Computed values

TASK run on substitutional Sb at a Si dangling-bond site back-bonded to three N atoms near the SiO2/Si3N4 interface, a-Si3N4 side of interface 1, d = 6.8 Å (remark: one site in one model; one charge is only metastable; the glass itself may hold the carrier; the same calculation in HSE06 missed its lab check) finished: E(+1/0) − EV, with EV of amorphous Si3N4 = -0.32 eV